Simulation summary

optB88-vdW on rev-vdW-DF2 geometries gives an ordered monolayer of the amine C18H39N (R-NH2 → RNH2*, R = octadecyl) on adsorbate-free Au(111) surface (grafting density 4.58 molecules/nm², 1 per simulation cell) (remark: this kind of calculation missed its lab check; such changes were mostly too negative; noisy by about 0.05 eV; without the herringbone reconstruction) a work-function modification Δϕ due to the coating of -2.64 eV.
rev-vdW-DF2 gives an ordered monolayer of the phosphonic acid C11H25O3P (R-PO(OH)2 → RPO3H* + H*, R = undecyl, H* on a surface anion) on clean GaN(10-10) surface (grafting density 4.06 molecules/nm², 2 per simulation cell) (remark: this kind of calculation missed its lab check; such changes were mostly too negative; protons moved, so the layer isn't quite the equation's product) a vacuum level shift ΔE<sub>vac</sub> on coating, excluding band bending of 0.49 eV.
optB88-vdW on rev-vdW-DF2 geometries predicts that an ordered monolayer of the aminosilane C16H37NSi (O-H* + R-SiMe2(NMe2) → O-SiMe2R* + HNMe2, R = dodecyl) on hydroxylated m-HfO<sub>2</sub>(-111) (terminal OH: 2.3 per nm², bridging OH: 2.3 per nm²) (grafting density 2.29 molecules/nm², 1 per simulation cell) (remark: this kind of calculation missed its lab check; such changes were mostly too negative) has a vacuum level shift ΔE<sub>vac</sub> on coating, excluding band bending of -0.38 eV.
rev-vdW-DF2 gives an ordered monolayer of the thiol C12H23F3S (R-SH → RS* + ½ H2, R = 12,12,12-trifluorododecyl) on adsorbate-free Ni(111) surface (grafting density 3.21 molecules/nm², 1 per simulation cell) (remark: this kind of calculation missed its lab check; such changes were mostly too negative) a work-function modification Δϕ due to the coating of -1.02 eV.
optB88-vdW on rev-vdW-DF2 geometries gives an ordered monolayer of the aminosilane C10H17NSi (O-H* + R-SiMe2(NMe2) → O-SiMe2R* + HNMe2, R = phenyl) on hexagonal 4H-SiC(0001) with one OH per top-layer Si (grafting density 2.04 molecules/nm², 1 per simulation cell) (remark: this kind of calculation missed its lab check; on the hexagonally stacked one of this polytype's two terraces; such changes were mostly too negative; the uncoated slab has two close forms, which differ in work function; the reference surface relaxed to a lower form) a vacuum level shift ΔE<sub>vac</sub> on coating, excluding band bending of -0.36 eV.
rev-vdW-DF2 gives an ordered monolayer of the thiol C11H25NS (R-SH → RS* + H*, R = 11-aminoundecyl, H* on a surface anion) on bare anatase TiO2(101) (3.45 molecules per nm², 2 per cell) (remark: this kind of calculation missed its lab check; such changes were mostly too negative; protons moved, so the layer isn't quite the equation's product) a vacuum level shift ΔE<sub>vac</sub> on coating, excluding band bending of -0.56 eV.
r²SCAN+rVV10 on rev-vdW-DF2 geometries gives an ordered monolayer of the phosphonic acid C4H11O3P (R-PO(OH)2 → RPO3H* + ½ H2, R = butyl) on adsorbate-free Al(111) surface (grafting density 4.84 molecules/nm², 1 per simulation cell) (remark: this kind of calculation missed its lab check; such changes were mostly too negative; a thicker slab binds a little more weakly) a work-function modification Δϕ due to the coating of -2.27 eV.
BEEF-vdW on rev-vdW-DF2 geometries gives an ordered monolayer of the thiol C4H10S (R-SH → RS* + ½ H2, R = butyl) on adsorbate-free Pd(111) surface (grafting density 3.81 molecules/nm², 1 per simulation cell) (remark: this kind of calculation missed its lab check; r2SCAN+rVV10's magnetism here may be an artefact; such changes were mostly too negative) a work-function modification Δϕ due to the coating of -1.41 eV.
optB88-vdW on rev-vdW-DF2 geometries gives an ordered monolayer of the phosphonic acid C6H6F9O3P (R-PO(OH)2 → RPO3H* + ½ H2, R = 1H,1H,2H,2H-perfluorohexyl) on bare RuAl(110) (2.66 molecules per nm², 1 per cell) (remark: this kind of calculation missed its lab check; r2SCAN+rVV10's magnetism here may be an artefact; such changes were mostly too negative; noisy by about 0.05 eV) a work-function modification Δϕ due to the coating of -0.02 eV.
optB88-vdW on rev-vdW-DF2 geometries gives an ordered monolayer of the phosphonic acid C6H7O3P (R-PO(OH)2 → RPO3H* + H*, R = phenyl, H* on a surface anion) on clean rutile SnO<sub>2</sub>(110) slab (grafting density 2.33 molecules/nm², 1 per simulation cell) (remark: this kind of calculation missed its lab check; sensitive to the slab's thickness; such changes were mostly too negative; protons moved, so the layer isn't quite the equation's product) a vacuum level shift ΔE<sub>vac</sub> on coating, excluding band bending of -1.41 eV.
r²SCAN+rVV10 on rev-vdW-DF2 geometries gives an ordered monolayer of the alcohol C10H5F17O (R-OH → RO* + H*, R = 1H,1H,2H,2H-perfluorodecyl, H* on a surface anion) on bare (1-102)-oriented α-Al<sub>2</sub>O<sub>3</sub> substrate (grafting density 2.74 molecules/nm², 2 per simulation cell) (remark: this kind of calculation missed its lab check; such changes were mostly too negative) a vacuum level shift ΔE<sub>vac</sub> on coating, excluding band bending of 0.34 eV.
r²SCAN+rVV10 on rev-vdW-DF2 geometries gives an ordered monolayer of the phosphonic acid C6H7O3P (R-PO(OH)2 → RPO3* + H2, R = phenyl) on adsorbate-free Ir(111) surface (grafting density 5.24 molecules/nm², 2 per simulation cell) (remark: this kind of calculation missed its lab check; such changes were mostly too negative) a work-function modification Δϕ due to the coating of -2.09 eV.